adsorbed CCHC(CC)CHCHCC on Ru(0001) with preadsorbed O at 7.9 atoms/nm², simulation cell of 1.02 nm² in the surface plane by rev-vdW-DF2 (remark: this method missed its lab check on clean surfaces) -> ΔE_form (ref. CH4(g) and H2(g)) 12.94 eV, ΔΔE_ads vs. clean surface (positive = weaker binding) 3.08 eV